{"formula": "VSSe", "case": "nanosheet, isotropic in-plane strain of +1%", "xc": "DFT-PBE", "density of states within about 0.2 eV of the Fermi level [states/eV per atom]": 0.561, "spin polarisation near the Fermi level [%]": -0.91, "largest spin moment on one atom [μB]": 0.558, "energy relative to the unstrained cell [meV/atom]": 1.372, "mean in-plane stress, positive in tension [N/m]": 0.782}